DFT results

A hydrogen interstitial (H_i) in GeAsSe in Pnna was studied in DFT-HSE06, where its r_min(H–As), charge state q = +1 equals 1.51 Å and its r_min(H–As), charge state q = -1 equals 1.56 Å. Within DD-RSH-CAM, a hydrogen interstitial (H_i) in CuAu-ordered AlGaAs2 in P-4m2 (ordered phase of the alloy) is found to have a r_min(H–As), charge state q = +1 of 1.53 Å and a r_min(H–Al), charge state q = -1 of 1.81 Å. Hydrogen replacing tellurium (HTe) in α-diarsenic tritelluride (Wyckoff letter i, multiplicity 4, bonded to 3 As, mean bond length 2.80 Å) was studied in DFT-HSE06, where its r_min(H–As), charge state q = +1 equals 1.54 Å, its H off-site displacement, q = +1 equals 1.30 Å, its r_min(H–As), charge state q = -1 equals 1.53 Å and its H off-site displacement, q = -1 equals 1.29 Å.